Calculated properties

(101)-oriented alpha-cristobalite SiO2 with a silanol number of 4.9 OH/nm2 (all single silanols), reaction O-TaCl4* + H2 → O-TaHCl3* + HCl (co-reactant's ligand exchange; following O-H* + TaCl5 → O-TaCl4* + HCl; the grafted Ta is bonded to one O and one OH of the surface), periodic cell with a 1.63 nm² cross section by HSE06-D3(BJ)//r2SCAN+rVV10 -> E_LUMO − E_vac of the slab after reaction, with any gaseous byproduct removed -3.59 eV
m-HfO2(-111) surface with mixed hydroxylation, 2.3 bridging and 2.3 terminal OH per nm², reaction O-SiH2(NHtBu)* + H2O → O-SiH2(OH)* + tBuNH2 (co-reactant's ligand exchange; following O-H* + SiH2(NHtBu)2 → O-SiH2(NHtBu)* + tBuNH2; the grafted Si is bonded to two O of the surface), 1.31 nm² slab cell by transition-state theory on HSE06-D3(BJ)//r2SCAN+rVV10 (remark: r2SCAN+rVV10 missed its lab check on barriers; a higher saddle may lie on the way; the barrier may be largely the molecule's release from another site) -> log10 of the number of barrier crossings per second per free site from the gas at 1 Torr, 300 °C -5.2, log10 of the number of barrier crossings per second per free site from the gas at 1 Torr, 400 °C -4.2, log10 k_ads→TS (k in s⁻¹) at 100 °C -14.3, log10 k_ads→TS (k in s⁻¹) at 200 °C -8.5, log10 k_ads→TS (k in s⁻¹) at 300 °C -4.8, log10 k_ads→TS (k in s⁻¹) at 400 °C -2.1